DFT results

Calculations on Pt₄GeTe₅ in R3̄m with r2SCAN meta-GGA yield an average DOS within approximately ±0.2 eV of the Fermi level of 0.458 states/eV per atom.
With PET-OMat-S (machine-learned potential), we obtain for HfNi7 in P-6m2 (remark: without LO-TO splitting) a highest phonon wavenumber at q = 0 (without LO–TO splitting) of 266 cm^-1.
Calculations on BiFeO₃ in P4mm (+3% [100] uniaxial strain) with rev-vdW-DF2 yield a magnetic moment per atom of 0.0 μB/atom. As measured, BiFeO3 (perovskite) has a saturation moment per atom of 0.01 μB (in a saturating field, 5 K, weak ferromagnetism of canted antiferromagnet, epitaxial film, SQUID magnetometry).
Calculations on Mn₄Fe₂PbSi in P4̄m2 with GGA-PBEsol (remark: doubtful) yield a magnetic moment per atom of 0.5 μB/atom.